DFT results

Task: estimate the r2SCANh result for BeCuP (space group F-43m).
Answer: calculated minimum direct band gap 2.319 eV